According to r²SCAN, iron gallium silicide (Fe2GaSi) (space group Pm-3m) has an absorption of a small sphere in water (400 to 700 nm) of 14 μm²/μm³ and an absorption of a small sphere in water (700 to 1350 nm) of 8.1 μm²/μm³.
According to HSE06, FNbO3Tl2 (space group I4mm) has a calculated band gap of 2.80 eV.
At the r²SCAN level, HfNiIrPt intermetallic (space group Pmmm) shows an elastic constant (C44) of 166 GPa, an elastic constant (C55) of 145 GPa and an elastic constant (C66) of 151 GPa.
According to r²SCAN, calcium silver antimonide (CaAg3Sb2) (space group Immm) has a nearest neighbours (Ag–Ag) of 2.71 Å, a nearest neighbours (Ag–Sb) of 2.76 Å and a nearest neighbours (Ca–Ag) of 3.14 Å.
At the HSE06 level, lanthanum copper magnesium selenide (LaCuMg2Se4) (space group Cmcm) shows a calculated least direct gap of 2.19 eV and a calculated band gap with spin-orbit coupling of 1.63 eV.
At the r²SCAN+rVV10 level, Ba3Se2Te (space group P-3m1) shows an electron density of states mass of 1.0 m_e, an effective density of conduction states at 300 K of 2.5e+19 per cm³, a distance to the next conduction band of 1.31 eV, a hole mass of 0.98 m_e, a hole density of states mass of 1.6 m_e and an effective density of valence states at 300 K of 5.1e+19 per cm³.
According to r²SCAN, europium indium fluoride (EuInF6) (space group Fm-3m) has a site moments (Eu) of 5.87 μB.
At the r²SCAN level, O6TeZn3 (space group R-3) shows an energy above hull of 30 meV/atom, a cohesive energy of 3.82 eV/atom, a density of 6.22 g/cm³ and a formation energy with spin-orbit coupling of -1.435 eV/atom.
At the r²SCAN level, manganese rhodium sulfide (MnRh3S4) (space group P-43m) shows a hydrostatic bulk modulus of 55.8 GPa.
According to r²SCAN, Zr2RuAl3 intermetallic (space group P63/mmc) has a permittivity at 633 nm (ε1) of 0.99 and a permittivity at 633 nm (ε2) of 22.
According to r²SCAN, Ba2SrAg intermetallic (space group Cmcm) has a resistivity times mean free path along worst axis of 38.3 ×10⁻¹⁶ Ω m² and a spin polarisation of current of 5 %.
At the r²SCAN level, barium strontium germanide (BaSrGe) (space group Pnma) shows a calculated band gap of 0.19 eV.
According to r²SCAN+rVV10, BrClCu (space group Cmc21) has a hole density of states mass of 7.8 m_e, an effective density of valence states at 300 K of 5.5e+20 per cm³ and a distance to the next valence band of its spin of 0.00 eV.
According to r²SCAN + SOC, C6H15NO4 (space group C2) has a valence spin splitting of 1 meV and a conduction spin splitting of 0.00 meV.
At the r²SCAN level, platinum copper boride (Pt8Cu3B2) (space group C2/m) shows a width of hyperbolic range of 0.00 eV and a mean interband ε2 from 800 to 2500 nm of 42.
According to r²SCAN, La5NS4 (space group R-3m) has a permittivity at 633 nm (ε1) of -1.4 and a permittivity at 633 nm (ε2) of 1.7.
According to r²SCAN, the 119Sn Mössbauer parameters of Hf6RuSn2 intermetallic (space group P-62m) has an isomer shift against CaSnO3 or SnO2 (Sn) of 1.66 mm/s, a quadrupole splitting (Sn) of -1.36 mm/s, a field gradient Vzz (Sn) of 16.4 ×10²¹ V/m² and a field gradient's asymmetry (Sn) of 0.00.
According to r²SCAN+U+rVV10 shifted to the HSE06 gap, strontium manganese indium bromide (SrMnInBr5) (space group C2/c) has a refractive index at long wavelengths of 1.86, an electronic permittivity of 3.45, a refractive index at 589 nm of 1.91, a birefringence at long wavelengths of 0.059, a birefringence at 589 nm of 0.066 and a Abbe number of 21.
According to r²SCAN+rVV10, Se2Te (space group C2) has an elastic constant (C11) of 23.3 GPa, an elastic constant (C12) of 10.2 GPa, an elastic constant (C13) of 23.7 GPa, an elastic constant (C22) of 27.2 GPa, an elastic constant (C23) of 20.8 GPa and an elastic constant (C33) of 80.5 GPa.
According to r²SCAN, lanthanum iridium phosphide (LaIrP) (space group P213) has a mean Bader charge (La) of 1.58 e, a mean Bader charge (Ir) of -0.99 e and a mean Bader charge (P) of -0.59 e.
According to r²SCAN, LaPd2Pt3 (space group P6/mmm) has an elastic constant (C11) of 268 GPa, an elastic constant (C12) of 137 GPa, an elastic constant (C13) of 121 GPa, an elastic constant (C33) of 284 GPa and an elastic constant (C44) of 62.2 GPa.
When CsSmCdSe3 (Cmcm) is measured, the band gap is 2.47 eV (single crystal, (010) face). According to HSE06, cesium samarium cadmium selenide (CsSmCdSe3) (space group Cmcm) (remark: 4f levels left out) has a calculated least direct gap of 3.04 eV.
According to r²SCAN+rVV10, LaMg3As3 (space group P63/mmc) has a bulk modulus of 59 GPa.
At the r²SCAN level, Sr2Ir2Ga2B (space group C2/m) shows a colour CIELAB (L*) of 70, a colour CIELAB (a*) of 2, a colour CIELAB (b*) of -2 and a colour CIELAB (C*) of 3.